DFT results

## In₂AlAsTe₃ (Pm, no. 6)
r2SCAN with spin-orbit coupling results
uniaxial spin fraction at the CB edge (r2SCAN): 90 %
r²SCAN spin-splitting energy ΔE at the CBM: 26 meV
single-axis spin fraction at the valence band edge in r²SCAN: 85 %
r2SCAN spin splitting at the valence band maximum: 14 meV
r2SCAN Rashba coefficient αR at the CBM: 1.20 eV Å

## Rb₂SrP₂O₇ (C2/c, no. 15)
HSE results
computed band gap: 6.59 eV